monoclinic (P21/c) HfO2 with Sc on 12.5% of cation sites and F on 6.25% of anion sites, zero pressure, one Hf28Sc4O60F4 SQS by r2SCAN+rVV10 → effective coordination number of F 2.9, mean bond length of F 2.180 Å
scandium- and fluorine-doped HfO2 in the nonpolar Pbcn o-phase (6.25% of cation sites and 3.12% of anion sites, respectively), zero pressure, one Hf30Sc2O62F2 SQS by r2SCAN+rVV10 → effective coordination number of F 2.9, mean bond length of F 2.211 Å